First-principles data

compound & space group & case & method & result \\
\hline
K$_{2}$Na$_{2}$PoSe & P4/nmm & - & DFT-HSE06 & calculated minimum direct energy gap 2.047 eV; hole effective mass (harmonic mean over directions) 0.678 mₑ \\
silicon diselenide & Ibam & pressure: 4 GPa & LAK & calculated minimum direct energy gap 2.315 eV \\